DFT results

Crystal	Space group	System	Method	Result	measured
ordered Mg<sub>0.75</sub>Cd<sub>0.25</sub>	-	(111)-oriented film, about 8 Å thick, with Bi for the outermost Cd	revPBE	calculated energy gap 0.00 eV	-
orthorhombic SnZnMgO<sub>4</sub>	Imma	-	DFT (PBE)	calculated width of the largest electronic gap close to E<sub>F</sub> 1.556 eV; calculated E<sub>gap</sub> (HOMO-LUMO) 1.556 eV	-
indium antimonide (110) surface	-	11.4 Å film	DFT-LDA	IP 4.70 eV	ionisation energy = 4.77 eV (single crystal, (110) face, photoelectric threshold)
α-NaFeO2-type potassium bismuth sulfide (11-20) surface	-	10.4 Å film	r2SCAN meta-GGA	IP 4.46 eV	-